Simulation summary

Within r²SCAN, Ca2Ir2GaAl3 (Cm) is found to have an interband imaginary permittivity ε″ at 3 eV of 8.9 and an interband imaginary permittivity ε″ at 5 eV of 4.6.
Rb2Mg3NbF12 (R-3m) was studied in r²SCAN, where its local magnetic moment on Nb equals 0.48 μB.